Simulation summary

Crystal  Symmetry  System  Method  Remark  Isotropic ²⁷Al hyperfine coupling a [MHz]  Axial ²⁷Al hyperfine coupling b (A∥ = a + 2b) [MHz]
α-Al2O3  R-3c  Nb_Al, charge 0, spin 1, about C3 symmetry, nucleus: Al with 6 O at 1.82 to 1.99 Å, 3.24 Å from the atom with the most spin, mean of 3 alike  r²SCAN on HSE06 geometries  the isotropic part lacks core polarization  8.27  0.67